Computed values

## amorphous TiO$_{2}$ with 4.1 OH per 100 Å² of surface, reaction MoCl5 → MoCl4* + Cl* at a full inhibitor layer of aniline (bound by aniline + OH* → C6H6N* + H2O; 2.7 per nm²), A = 1.46 nm², P = 10 Pa
transition-state theory on r²SCAN+rVV10 results
remark: not checked against measurements; its electronic state is in doubt; one patch of a glass that a learned potential made; with estimated vibrations
log10 of the prefactor of the reaction from the adsorbed state in s⁻¹ (400 °C): 13.2
log10 of the rate constant of the reaction from the adsorbed state in s⁻¹ (400 °C): 8.6

## Hf$_{0.5}$Zr$_{0.5}$O$_{2}$ in the polar orthorhombic Pca2_1 structure with Y replacing 12.5% and Ge replacing 6.25% of the cations, charge-balanced by vacancies on 3.12% of the O sites, stress-free, Hf$_{13}$Zr$_{13}$Y$_{4}$Ge$_{2}$O$_{62}$ SQS supercell, one configuration
DFT-PBEsol results
mean static permittivity (at fixed strain): 26.1
static permittivity along the long axis a (at fixed strain): 21.3
static permittivity along b (at fixed strain): 26.1
static permittivity along the polar axis c (at fixed strain): 30.9